Simulation summary

Within SevenNet-0 (machine-learned potential), trimanganese silicide (Mn3Si) (P63/mmc, hexagonal) (remark: not the ground state) is found to have a ΔE_f of -0.30 eV atom⁻¹. In experiments on Mn3Si (Fm-3m), the formation enthalpy is -0.268 eV/atom (298 K). Bi4Hg2SiSn (I-4, tetragonal) was studied in MS0 (remark: doubtful: it includes the strain energy of another functional's geometry), where its ΔE_f equals 0.17 eV atom⁻¹. Hf6NiSb2 (P-62m) was studied in PBEsol, where its ΔE_f equals -0.54 eV atom⁻¹. Al5As4Ga3P4 (R3m, rhombohedral) was studied in PBEsol, where its ΔE_f equals -0.45 eV atom⁻¹. CaAl2SnO6 (R3) was studied in PBEsol, where its ΔE_f equals -2.66 eV atom⁻¹. AlCuW (Imma, orthorhombic) was studied in LAK (remark: doubtful: it includes the strain energy of another functional's geometry), where its ΔE_f equals -0.10 eV atom⁻¹. WMoRuNi (Pmm2) was studied in PBEsol, where its ΔE_f equals 0.03 eV atom⁻¹. Sn2Hg2ZnS5 (R3m) was studied in HSE06, where its ΔE_f equals -0.30 eV atom⁻¹. Within LDA, CdS2SeZn2 (Cc, monoclinic) (remark: doubtful: it includes the strain energy of another functional's geometry) is found to have a ΔE_f of -0.72 eV atom⁻¹. Al3Co3Li3NbV2 (Imm2, orthorhombic) was studied in HSE06, where its ΔE_f equals -0.16 eV atom⁻¹. Within SevenNet-0 (machine-learned potential), CuIn2SnSr (I4mm, tetragonal) is found to have a ΔE_f of -0.33 eV atom⁻¹. Within HSE06, Ag2PbSSiTe3 (Cm, monoclinic) is found to have a ΔE_f of -0.28 eV atom⁻¹. Within r2SCAN, La2O6PbSr (R-3, rhombohedral) is found to have a ΔE_f of -2.74 eV atom⁻¹. Al3InO8Zn2 (R-3m, rhombohedral) was studied in MACE-MPA-0 (machine-learned potential), where its ΔE_f equals -2.45 eV atom⁻¹. Within r2SCAN+SOC, C5Si2TiW2 (P3m1, trigonal) is found to have a ΔE_f of 0.14 eV atom⁻¹. Within LDA, MgZn4Te5 (I-4m2) is found to have a ΔE_f of -0.47 eV atom⁻¹. Within HSE06, TaAgAl2 (P4/mmm) (remark: doubtful: it includes the strain energy of another functional's geometry) is found to have a ΔE_f of -0.18 eV atom⁻¹. Bi2GeSe4 (R3m, rhombohedral) was studied in r2SCAN+rVV10, where its ΔE_f equals -0.33 eV atom⁻¹. Within rSCAN, HfAuZn2 (Fm-3m) is found to have a ΔE_f of -0.21 eV atom⁻¹. Within r2SCAN, CdLaSn (P63/mmc) is found to have a ΔE_f of -0.66 eV atom⁻¹. ClSeV (C2/m, monoclinic) was studied in HSE06+D3(BJ), where its ΔE_f equals -1.09 eV atom⁻¹. Within HSE06, TiNbC (I41md) is found to have a ΔE_f of -0.68 eV atom⁻¹. Within r2SCAN+D3(BJ), SSe5Sn2Te (Cm, monoclinic) is found to have a ΔE_f of -0.30 eV atom⁻¹. Within r2SCAN, Al2IrPt (I-4m2, tetragonal) is found to have a ΔE_f of -0.81 eV atom⁻¹.